First-principles data

amorphous InGaZnO$_{4}$ cooled from the melt at 3 K/ps, O atom (bonded to 2 Ga and 1 Zn at 1.81 to 1.93 Å), sample 3, generated by quenching, no defect introduced | r2SCAN with semicore states (remark: such values missed their lab check; a learned potential made the glass) | quadrupole coupling C_Q of ¹⁷O 5.25 MHz